Simulation summary

We ran r2SCAN molecular dynamics on the As knock-on in GaInAs2 (CuAu-ordered zinc blende structure, bonded to 2 Ga and 2 In, 144-atom cell at 0 K, kicked about 3° off [1-1-1], 66° from pointing at a bonded neighbour, on a line that passes 2.3 Å from the As atom 3.7 Å ahead, one trajectory after a recoil of 10.9 eV) and found that its closest Ga-In approach in the cell is 2.71 Å and its closest In-In approach in the cell is 2.80 Å.